Within DFT (r2SCAN), Ta_Al at the Σ5 (210)[001] STGB in L1₂ Al$_3$Sc (Al substitutional site, 1.9 Å off the boundary plane, 1 solute/1.12 nm²) (remark: not checked against measurements) is found to have a segregation energy E$_{seg}$ (zero: solute substituting in bulk Al$_3$Sc, negative: bound) of -0.75 eV.